{"formula": "C_Si at the a-Ti0.62(Si,Ge)0.38/Si0.5Ge0.5 contact (sample 1, plane 2, site 1, neighbours: 2 Ge, 2 Si)", "xc": "r2SCAN", "volume added by the dopant [Å³]": -14.4, "energy left once the dopant is taken out [eV]": 0.00061, "volume change left once the dopant is taken out, in size [Å³]": 0.14}
{"formula": "O2 on Ni(111) with 1/4 ML O*", "xc": "the mean of r2SCAN and BEEF-vdW", "O2 dissociation barrier [eV]": 0.00, "O2 dissociative adsorption energy [eV]": -2.45, "work function before O2 arrives [eV]": 5.97}
{"formula": "Al for Si in the film (site 1, with 2 Ti and 4 Si as neighbours) at a contact of amorphous Ti0.50Si0.50 on Si, sample 6", "xc": "HSE06+SOC", "segregation energy from the bulk [eV]": -1.44, "shift of the electron barrier [eV]": 0.152}
{"formula": "insertion reaction of BF with the H3Si–SiH3 σ bond", "xc": "CCSD(T) (Psi4, basis: cc-pV(T+d)Z)", "insertion barrier [kJ/mol]": 123.41}